Relaxed structures from a DFT study of Cd on In's site next to P on In's site in InP (F-43m)

They can include metastable forms, forms that only their symmetry keeps from distorting, and reference structures, such as a clean host or a free molecule. Many lattices were held, and may come from another functional. Learned potentials proposed many of the starting structures, and made any amorphous part.

A supercell with the defect (1 Cd, 106 In and 109 P atoms, charge -1), relaxed in r2SCAN:
216
Lattice="0 0 17.7201 0 17.7203 0 -17.7203 0 0" pbc="T T T"
In -8.869 2.953 0.002
In -11.824 5.899 0.005
In -14.765 8.85 0.006
In -8.861 8.856 -0.001
In -14.849 2.922 0.12
In -2.856 2.866 0.051
In -14.824 14.847 0.056
P -16.408 1.315 1.302
P -1.401 16.321 1.31
P -10.345 1.478 1.478
P -4.45 1.467 1.472
P -13.282 4.433 1.497
P -7.379 4.428 1.471
P -1.428 4.409 1.498
P -16.242 7.385 1.487
P -10.336 7.384 1.478
P -4.42 7.367 1.477
P -13.289 10.343 1.473
P -7.387 10.333 1.481
P -1.479 10.328 1.478
P -16.252 13.273 1.465
P -10.352 13.3 1.478
P -4.447 13.275 1.479
P -7.392 16.243 1.477
P -13.312 16.293 1.507
In -14.833 0.147 2.884
In -2.884 0.067 2.909
In -17.581 2.892 2.88
In -2.929 5.881 2.94
In -5.893 8.854 2.947
In -8.864 11.825 2.949
In -2.946 11.817 2.946
In -17.659 14.832 2.905
In -11.834 14.788 2.945
In -5.903 14.776 2.948
In -8.867 0.006 2.951
In -11.806 2.967 2.966
In -5.908 2.956 2.956
In -14.754 5.915 2.963
In -8.85 5.911 2.951
In -17.714 8.857 2.958
In -11.808 8.87 2.954
In -14.764 11.813 2.955
P -13.286 1.492 4.435
P -7.38 1.472 4.429
P -1.427 1.514 4.412
P -16.229 4.435 4.433
P -10.32 4.44 4.439
P -4.425 4.43 4.428
P -13.281 7.4 4.44
P -7.373 7.389 4.431
P -1.475 7.377 4.427
P -16.245 10.345 4.432
P -10.332 10.348 4.433
P -4.422 10.341 4.426
P -13.291 13.296 4.428
P -7.379 13.299 4.427
P -1.462 13.349 4.369
P -10.342 16.247 4.427
P -16.212 16.292 4.406
P -4.371 16.261 4.369
In -11.82 0.007 5.9
In 0.002 0.002 5.896
In -14.757 2.966 5.914
In -8.85 2.955 5.911
In -2.934 2.952 5.891
In -17.714 5.9 5.901
In -11.809 5.912 5.913
In -5.898 5.908 5.908
In -14.766 8.87 5.913
In -8.856 8.864 5.904
In -2.948 8.857 5.9
In -11.813 11.822 5.909
In -5.907 11.813 5.901
In -0.008 11.846 5.875
In -14.773 14.787 5.886
In -8.863 14.774 5.901
In -2.943 14.78 5.892
In -5.874 17.714 5.877
P -16.242 1.48 7.38
P -10.332 1.477 7.382
P -4.421 1.478 7.368
P -13.282 4.44 7.399
P -7.376 4.434 7.387
P -1.471 4.428 7.384
P -16.242 7.385 7.385
P -10.33 7.391 7.39
P -4.422 7.385 7.384
P -13.288 10.348 7.39
P -7.381 10.34 7.384
P -1.47 10.35 7.365
P -16.242 13.297 7.366
P -10.336 13.3 7.385
P -4.424 13.297 7.365
P -13.291 16.247 7.376
P -1.475 16.248 7.38
P -7.372 16.251 7.367
In -2.956 11.812 8.849
In -0.001 14.762 8.849
In -14.764 0.006 8.857
In -8.86 -0.001 8.863
In -2.949 0.01 8.86
In -5.899 2.95 8.855
In -17.714 2.952 8.868
In -11.804 2.955 8.866
In -14.772 5.907 8.877
In -8.858 5.904 8.866
In -2.948 5.901 8.862
In -11.817 8.862 8.866
In -5.903 8.858 8.859
In -0.002 8.861 8.859
In -14.773 11.825 8.859
In -8.862 11.818 8.859
In -11.822 14.773 8.859
In -5.907 14.766 8.85
P -13.283 1.476 10.334
P -7.382 1.477 10.338
P -1.476 1.476 10.338
P -10.333 4.434 10.349
P -4.428 4.424 10.336
P -13.289 7.388 10.348
P -7.381 7.385 10.339
P -1.465 7.369 10.345
P -16.242 10.337 10.337
P -10.337 10.34 10.34
P -4.427 10.334 10.334
P -13.295 13.3 10.343
P -7.386 13.294 10.335
P -1.48 13.285 10.326
P -16.243 16.236 10.319
P -4.433 16.242 10.325
P -10.355 16.251 10.348
P -16.244 4.428 10.351
In -14.777 2.929 11.827
In -8.863 2.949 11.827
In -2.927 2.976 11.829
In -11.824 5.9 11.83
In -5.904 5.902 11.812
In -2.955 8.842 11.811
In -14.777 8.852 11.83
In -8.863 8.857 11.817
In -11.821 11.813 11.813
In -5.91 11.81 11.81
In -0.009 11.809 11.81
In -14.774 14.782 11.82
In -8.873 14.766 11.811
In -2.96 14.762 11.802
In -17.707 17.715 11.811
In -11.85 17.713 11.846
In -5.902 17.715 11.814
In -0.026 5.861 11.861
P -16.266 1.477 13.274
P -10.354 1.478 13.3
P -4.427 1.481 13.278
P -13.304 4.428 13.297
P -7.374 4.424 13.301
P -16.239 7.36 13.3
P -10.336 7.383 13.297
P -4.429 7.368 13.301
P -13.295 10.344 13.299
P -7.389 10.336 13.292
P -1.477 10.321 13.285
P -16.244 13.284 13.283
P -10.355 13.296 13.296
P -4.436 13.284 13.284
P -7.396 16.244 13.283
P -1.489 16.24 13.268
P -1.449 4.36 13.356
P -13.353 16.261 13.357
In -8.868 0.003 14.766
In -2.952 0.008 14.768
In -14.838 0.087 14.816
Cd -17.656 2.905 14.836
In -11.844 2.949 14.784
In -5.887 2.947 14.777
In -14.785 5.875 14.815
In -8.861 5.899 14.772
In -2.925 5.873 14.754
In -5.911 8.848 14.764
In 0.002 8.839 14.765
In -11.817 8.861 14.771
In -14.776 11.82 14.777
In -8.872 11.813 14.763
In -2.964 11.792 14.755
In -11.833 14.777 14.776
In -5.927 14.756 14.755
In -0.015 14.762 14.75
P -7.388 1.478 16.243
P -10.345 4.427 16.244
P -13.284 7.386 16.245
P -1.474 7.37 16.247
P -16.243 10.326 16.243
P -4.437 10.324 16.243
P -7.397 13.284 16.243
P -1.491 13.269 16.227
P -10.343 16.248 16.246
P -4.452 16.228 16.223
P -13.321 1.512 16.292
P -16.225 4.405 16.283
P -4.351 4.358 16.266
P -7.369 7.362 16.254
P -10.351 10.35 16.252
P -13.354 13.351 16.264
P -16.43 16.347 16.342
P -1.344 1.276 16.354
P -0.795 16.942 16.962
In -11.833 0.007 17.714
In -17.693 5.886 17.709
In -5.863 5.864 17.709
In -2.951 8.845 17.714
In -11.845 11.846 17.712
In -5.918 11.803 17.712
In -0.018 11.798 17.701
In -2.98 14.743 17.703
In -8.87 14.767 17.718
In -5.916 17.702 17.703
